Calculated properties

hBN with C on B(-1,-1) B(0,0) B(1,0) N(-1,-1) N(1,-1) N(1,0)
functional: ΔSCF with r2SCAN
triplet above the ground state: 1.23 eV